Simulation summary

Pb2SnS3 (space group Immm), (001) surface, 12.4 Å film / r2SCAN / mean nearest-neighbour distance: 2.720 Å / slab thickness between the outermost nuclei: 10.91 Å / shortest interatomic distance: 2.677 Å
Cs₂NaTiCl₆, thin film exposing the (110) face, roughly 11 Å in thickness, outermost Cl sites occupied by Br / PBEsol / mean nearest-neighbour distance: 2.684 Å / thickness excluding van der Waals radii: 10.88 Å / distance from a substituent to the closest unsubstituted atom of the slab: 2.464 Å
SrMg4Ga2 (space group Cmmm), (100) surface, 6.8 Å film / r2SCAN / mean nearest-neighbour distance: 2.784 Å / slab thickness between the outermost nuclei: 4.697 Å / shortest interatomic distance: 2.476 Å
AgIn₂PSe₂ (space group No. 119), (100) slab, film thickness 4.2 Å / r2SCAN / mean nearest-neighbour distance: 2.509 Å / slab thickness between the outermost nuclei: 4.120 Å / shortest interatomic distance: 2.452 Å
Ir2CoAl, (11-20) film, about 8 Å thick, with Cu for the outermost Al / PBEsol / mean nearest-neighbour distance: 2.436 Å / thickness excluding van der Waals radii: 6.577 Å / distance from a substituent to the closest unsubstituted atom of the slab: 2.461 Å
Sr₂IrNiO₆ (space group No. 87), (100) slab, film thickness 10.9 Å / r2SCAN / mean nearest-neighbour distance: 2.018 Å / slab thickness between the outermost nuclei: 10.31 Å / shortest interatomic distance: 1.778 Å
ThOI₂ (space group No. 160), free-standing 2D crystal, layer count 4 / r²SCAN+D3(BJ) / mean nearest-neighbour distance: 2.826 Å / thickness excluding van der Waals radii: 29.33 Å / avg. interlayer spacing: 8.195 Å
InTeS (space group No. 63), (010) slab, film thickness 13.8 Å / PBEsol / mean nearest-neighbour distance: 2.697 Å / slab thickness between the outermost nuclei: 13.32 Å / shortest interatomic distance: 2.541 Å
Cd₄SnSe₅ (space group No. 139), (100) slab, film thickness 4.0 Å / r2SCAN / mean nearest-neighbour distance: 2.635 Å / slab thickness between the outermost nuclei: 2.934 Å / shortest interatomic distance: 2.582 Å
Cu₅Al₄ (space group No. 139), (110) slab, film thickness 11.1 Å / r2SCAN / mean nearest-neighbour distance: 2.531 Å / slab thickness between the outermost nuclei: 9.207 Å / shortest interatomic distance: 2.502 Å
V3W2Mo3 (space group Immm), (010) surface, 4.4 Å film / r2SCAN / mean nearest-neighbour distance: 2.476 Å / slab thickness between the outermost nuclei: 2.241 Å / shortest interatomic distance: 2.379 Å
Hf₂TaSe₆ (space group No. 12), free-standing 2D crystal, layer count 2 / r²SCAN+D3(BJ) / mean nearest-neighbour distance: 2.625 Å / thickness excluding van der Waals radii: 9.576 Å / avg. interlayer spacing: 6.374 Å